Simulation summary

- C6H6CuN2O4 (C2/c, no. 15): r2SCAN+rVV10 gap slope with pressure -7.9 meV/GPa, theoretical gap slope with log volume 0.18 eV, theoretical least direct gap slope with log volume 0.21 eV, log moment slope with log volume -0.03, hydrostatic bulk modulus 23.4 GPa
- Na2NiS2 (Cmc21): r²SCAN electron effective mass 0.89 electron masses
- Y2IrAu3Al4 (P-4m2): r²SCAN volume 18.9 Å³ per atom
- Ca2Pd9Sn3 (Cmcm, no. 63): r²SCAN states at the Fermi level per eV per atom of its element (Ca 3d) 0.21, states at the Fermi level per eV per atom of its element (Pd 4d) 0.28, states at the Fermi level per eV per atom of its element (Sn 5s) 0.069, states at the Fermi level per eV per atom of its element (Sn 5p) 0.57
- AgGaSiS4 (I-4, no. 82): r2SCAN shifted to the HSE06 gap refractive index at 589 nm (across c) 2.44, refractive index at 589 nm (along c) 2.39
- AcUPO2 (Cmcm, no. 63): r²SCAN sizes of spin moments (with spin-orbit coupling, U) 1.21 μB
- Ca2ScF7 (P21/c, no. 14): r²SCAN formation energy -4.24 eV per atom
- C6H4ClIO (P21/c): r2SCAN+rVV10 nearest neighbours (H–O) 0.99 Å, nearest neighbours (C–H) 1.08 Å, nearest neighbours (C–C) 1.38 Å, nearest neighbours (C–O) 1.38 Å, nearest neighbours (C–Cl) 1.73 Å, nearest neighbours (C–I) 2.09 Å
- C4H8N3O3P (P21, no. 4): r2SCAN+rVV10 distance to the next valence band 0.00 eV
- Ba2P7Cl (P21/m, no. 11): r2SCAN+rVV10 electron mass (along b) 0.41 m_e, electron mass (at 18° from c) 0.70 m_e, electron mass (at 18° from the normal to the bc plane) 1.0 m_e
- Mg2Ir2Zn3 (C2/m, no. 12): r²SCAN field gradient Vzz (Mg) 0.39 ×10²¹ V/m², field gradient's asymmetry (Mg) 0.22, quadrupole coupling size (Mg) 1.90 MHz, highest NQR line (Mg) 0.565 MHz
- Ca3Rh3Ge8 (C2/m, no. 12): r²SCAN nearest neighbours (Rh–Ge) 2.45 Å, nearest neighbours (Ca–Ge) 2.94 Å
- Ca3Rh2Ga4 (C2/m, no. 12): r²SCAN formation energy -0.66 eV per atom
- Sc3Mo3Ru10B4 (Amm2, no. 38): r²SCAN mean Bader basin volume (Sc) 9.8 Å³, mean Bader basin volume (Mo) 13.4 Å³, mean Bader basin volume (Ru) 16.3 Å³, mean Bader basin volume (B) 7.7 Å³
- Pd5Ag4Au (P4/mmm, no. 123): r²SCAN volume 16.0 Å³ per atom
- Na4(SeO4)2·3H2O (Fdd2, no. 43): r²SCAN mean Bader charge (Na) 0.90 e, mean Bader charge (H) 0.62 e, mean Bader charge (Se) 2.97 e, mean Bader charge (O) -1.20 e
- NiRuAl2 (P4/mmm, no. 123): r²SCAN states at the Fermi level 0.19 per eV per atom
- Ba2YFe3O8 (P4/mmm, no. 123): r2SCAN+U volume 13.0 Å³ per atom
- Ti3MnNi2Ga3 (P-62m, no. 189): r²SCAN site moments (Ti) 0.12 μB, site moments (Mn) -0.22 μB, site moments (Ni) 0.16 μB
- C7H6N4Zn (C2/c, no. 15): r2SCAN+rVV10 shear modulus 5.4 GPa, Young's modulus 14.8 GPa, Poisson ratio 0.37, density 1.67 g/cm³, hydrostatic bulk modulus 15.2 GPa, universal anisotropy index 2.8
- RbAuF6 (R-3, no. 148): r2SCAN with spin–orbit coupling valence spin splitting 0.00 meV, valence spin splitting coefficient α 0.00 eV Å, conduction spin splitting 0.00 meV, conduction spin splitting coefficient α 0.00 eV Å
- C18H14N4OS (P21): r2SCAN+rVV10 formation energy -0.01 eV per atom
- DyMoB4 (Pbam, no. 55): r²SCAN elastic constant (C11) 497 GPa, elastic constant (C12) 85.1 GPa, elastic constant (C13) 103 GPa, elastic constant (C22) 493 GPa, elastic constant (C23) 112 GPa, elastic constant (C33) 427 GPa
- 2H-tin disulfide: r2SCAN+rVV10 bulk modulus 36 GPa; vs measured: bulk modulus = 27.9 GPa